Simulation summary

Na<sub>2</sub>Mg<sub>2</sub>Si<sub>5</sub>O<sub>13</sub> (C2/m, no. 12), temperature: 300 by Boltzmann equation in PET-MAD, on a structure that the potential relaxed and DFT didn't → off-diagonal share of the lattice thermal conductivity at room temperature in an MLIP-based BTE calculation 49.00 %, MLIP-BTE ratio of four-phonon to total scattering for heat-conducting modes at room temperature 9.0 %, phonon mean-free-path at a normalised accumulated thermal conductivity of 0.5 at room temperature (Peierls–Boltzmann equation, ML interatomic potential) 2.0 nm, phonon thermal conductivity along a at room temperature from the BTE with MLIP force constants 1.32 W/m·K, b-axis lattice thermal conductivity at room temperature (machine-learned interatomic potential, phonon BTE) 1.93 W/m·K, c-axis lattice thermal conductivity at room temperature from the Boltzmann transport equation with a machine-learned potential 1.73 W/m·K
sodalite-type C4A3 by HSE06 hybrid DFT → Γ<sub>4ph</sub>/Γ<sub>total</sub> of heat-carrying modes (300 K, BTE, HSE06) 6.6 %
ScTe (scandium monotelluride) (P6<sub>3</sub>/mmc, no. 194) by r2SCAN+rVV10 → ratio of the second-largest to the largest principal plasma energy 1, fraction of incident solar radiation absorbed by a flat surface 50 %, visible light transmission (VLT) at 200 nm film thickness 1 %, localized surface plasmon resonance quality factor −ε<sub>1</sub>/ε<sub>2</sub> at 555 nm 0.00, R at 555 nm 20 %, reflectance difference between polarizations at 555 nm 10 points
Pd<sub>7</sub>Cu (Fm-3m, no. 225) by r2SCAN meta-GGA → formation energy per atom 0.0 eV per atom
Cu4CdZnSn2S8 (P-42m) by HSE06 hybrid DFT → calculated energy band gap 1.2 eV
LaBi3Te6 (P21/m) by HSE06 hybrid DFT → calculated energy band gap 1.1 eV
Na2HgSiTe4 (I-4) by DD-RSH-CAM with spin-orbit coupling → calculated energy band gap 2.5 eV
SrNd<sub>2</sub>Al<sub>2</sub>O<sub>7</sub> (I4/mmm, no. 139) by r2SCAN+rVV10 → atomic volume 12 Å³/atom
K<sub>5</sub>Sb<sub>2</sub>P<sub>2</sub> (C2/m, no. 12) by r2SCAN meta-GGA → crystal density 2.67 g/cm3, decomposition energy (negative if stable) 19 meV/atom, atomisation energy per atom 2.34 eV per atom, total DOS at the Fermi energy 0.22 per eV per atom
ZnGa4As4S (R3m) by HSE06 hybrid DFT → min[E<sub>CB2</sub>(k) − E<sub>CB1</sub>(k)] for k near the CBM (HSE06, up to 5 eV) 0.24 eV
In3Sn (C2/m) by r2SCAN meta-GGA → rms Fermi velocity 13.74 10⁵ m/s
CaAl<sub>9</sub>HfO<sub>15</sub>(BO<sub>3</sub>) (P6<sub>3</sub>/m, no. 176) by r2SCAN meta-GGA → incompressibility 220 GPa
Ga2GeS (I-42d) by HSE06 hybrid DFT → min[E<sub>CB2</sub>(k) − E<sub>CB1</sub>(k)] for k near the CBM (HSE06, up to 5 eV) 0.59 eV
BiGa<sub>2</sub>Se<sub>4</sub> (P4/nnc, no. 126) by HSE06+D3 → formation energy per atom -0.6 eV per atom
Li<sub>2</sub>MgHfS<sub>4</sub> (I-4m2, no. 119) by r2SCAN+rVV10 → crystal density 4.14 g/cm3, decomposition energy (negative if stable) 50 meV/atom, atomisation energy per atom 4.70 eV per atom
(310)-oriented Sc<sub>5</sub>Te<sub>4</sub> surface (I4/m, no. 87) by r2SCAN+rVV10 → surface formation energy 0.6 J m⁻²